First-principles data

Si2CO6 [C222] was studied in r²SCAN+D3(BJ)-ATM, where its average electron effective mass equals 0.54 m0. As measured, unstrained Nb2O5 (phase not stated) has an electron mass of 3 m_e (density-of-states). orthorhombic Nb2O5 [Pmmn, No. 59] (+1.5% (010) biaxial strain) was studied in r²SCAN+rVV10, where its average electron effective mass equals 0.77 m0. Within LDA, AlB3N4 [P-4m2] (-1.5% biaxial strain in the (110) plane) is found to have an average electron effective mass of 0.47 m0. Within AM05, tetragonal GeSiO4 [P-421m, No. 113] (+2.4% (100) biaxial strain) is found to have an average electron effective mass of 0.31 m0. InNbO4 [P-4m2] (at 2 GPa) was studied in GGA-PBEsol (remark: doubtful), where its average electron effective mass equals 0.68 m0. rhombohedral AsSbSe2Te [R3m, No. 160] was studied in PBE+D3(BJ) (remark: doubtful: the gap is so narrow that the bands may be inverted), where its average electron effective mass equals 0.18 m0. Within rev-vdW-DF2, tetragonal Hf2SrBaO6 [P4/mmm, No. 123] (+2.4% uniaxial deformation along [001]) is found to have an average electron effective mass of 0.46 m0. tetragonal SnHfLaNaO6 [I-4, No. 82] was studied in GGA-PBEsol, where its average electron effective mass equals 0.60 m0.